First-principles data

We ran hybrid DFT (HSE06) on LaMgAuAg (R3m) and found that its E_form is -0.54 eV atom⁻¹.